Simulation summary

Task: estimate the DFT (PBEsol) result for Heusler TiPd2In (remark: without LO-TO splitting).
Answer: ω_max(Γ) 187 cm-1

Task: estimate the DFT (PBEsol) result for tetragonal calcium dichloride (remark: without LO-TO splitting).
Answer: ω_max(Γ) 248 cm-1

Q: What does PET-OMat-S (machine-learned potential) give for the indium tantalum boride InTa3B8 (space group P6/mmm) (remark: without LO-TO splitting)?
A: The ω_max(Γ) is 811 cm-1.

Q: What does DFT (PBEsol) give for the ruthenium aluminum germanide Ru4Al3Ge (space group Pmmm) (remark: without LO-TO splitting)?
A: The ω_max(Γ) is 355 cm-1.

Q: What does hybrid DFT (HSE06) give for Sc3Te2Se (space group P-3m1) (remark: without LO-TO splitting)?
A: The ω_max(Γ) is 248 cm-1.

Task: estimate the optB88-vdW result for Si4GeC3 (space group P-43m) (biaxially strained by -0.8% in the (001) plane) (remark: doubtful: the result may have an error that comes from the set-up or the analysis; without LO-TO splitting).
Answer: ω_max(Γ) 677 cm-1

Task: estimate the DFT (r2SCAN) result for beta-Ti3Au (remark: without LO-TO splitting).
Answer: ω_max(Γ) 318 cm-1

Task: estimate the HSE12s result for CaMg2Ga2 (space group I4/mmm) (remark: without LO-TO splitting).
Answer: ω_max(Γ) 263 cm-1

Task: estimate the hybrid DFT (HSE06) result for YZrZnCd intermetallic (space group I4/mmm) (remark: without LO-TO splitting).
Answer: ω_max(Γ) 188 cm-1

Q: What does DFT (PBEsol) give for NbWRu6Si4 (space group I4/mmm) (at 4 GPa) (remark: without LO-TO splitting)?
A: The ω_max(Γ) is 428 cm-1.

Q: What does DFT (PBEsol) give for fergusonite lutetium orthoniobate (space group C2/c) (under uniaxial strain of +2.4% in the [100] direction) (remark: without LO-TO splitting)?
A: The ω_max(Γ) is 787 cm-1.

Task: estimate the rigid-ion Morse (force field) result for the strontium magnesium oxide SrMgO2 (space group P4/mmm) (remark: without LO-TO splitting).
Answer: ω_max(Γ) 585 cm-1

Q: What does PET-OMat-S (machine-learned potential) give for Mn2InGa (space group P4/mmm) (remark: without LO-TO splitting)?
A: The ω_max(Γ) is 227 cm-1.

Task: estimate the PET-MAD-S 1.6 (machine-learned potential) result for CdZn4Te4S (space group I-4) (remark: without LO-TO splitting).
Answer: ω_max(Γ) 278 cm-1

Q: What does DFT (r2SCAN) give for chalcopyrite zinc tin nitride (remark: without LO-TO splitting)?
A: The ω_max(Γ) is 661 cm-1.

Task: estimate the DFT (r2SCAN) result for Au2ZnSiS4 (space group Pmn2_1) (remark: without LO-TO splitting).
Answer: ω_max(Γ) 515 cm-1